When monoclinic PaHfSe4 (space group C2/m, monoclinic) is calculated with r2SCAN+rVV10, the m_e*[010] is 0.63 mₑ, the electron effective mass along [001] is 0.72 mₑ and the conduction-band effective mass along the bc-plane normal is 19 mₑ.

We ran r2SCAN+U+rVV10 on monoclinic AgCrI4 (space group C2/m, monoclinic) and found that its saturation magnetisation μ_0M_s is 0.18 T and its electron spin polarisation at ε_F is 94 %.

When SrSnGeBr6 (space group P42nm) is calculated with r2SCAN+rVV10, the number of electrons in occupied 4p states per Br atom is 5.5 and the VBM-referenced center of mass of the occupied Br 4p partial DOS is -2.60 eV.

We ran r²SCAN on orthorhombic In8SnBi2 (space group Immm, orthorhombic) and found that its DOS at the Fermi level (SOC included) is 0.39 per eV per atom.

We ran HSE06 on trigonal PuICl (space group P3m1, trigonal) and found that its calculated bandgap energy is 0.52 eV.

We ran r2SCAN+rVV10 on orthorhombic RbNa2Sn2Cl7 (space group Imm2, orthorhombic) and found that its volume per atom is 28.1 Å^3/atom.

When hexagonal MnCo6As4 (space group P-6m2, hexagonal) is calculated with r²SCAN, the electronic DOS at the Fermi energy is 0.42 per eV per atom.

When Sc2ZrZn5 (space group I4/mmm) is calculated with r²SCAN, the electronic DOS at the Fermi energy is 0.51 per eV per atom.

When monoclinic FeCo2 (space group C2/m, monoclinic) is calculated with r²SCAN (remark: metallic, and in good metals electrons carry most of the heat), the B/G is 1.73, the speed of longitudinal sound waves is 6.41 km s⁻¹, the shear wave velocity is 3.66 km s⁻¹, the Debye velocity is 4.07 km s⁻¹, the Debye temperature (Θ_D) is 541 K and the minimal lattice thermal conductivity (k_min) is 1.5 W/m-K.

We ran r²SCAN on CeY3N4 (space group Cmmm) and found that its volume per atom is 15.1 Å^3/atom.

When orthorhombic SmY3V4O16 (space group C222, orthorhombic) is calculated with r²SCAN, the ΔE_f is -3.29 eV/atom.

When triclinic C27H24FeN2 (space group P1, triclinic) is calculated with r²SCAN, the E_g (r2SCAN, no SOC) is 2.27 eV.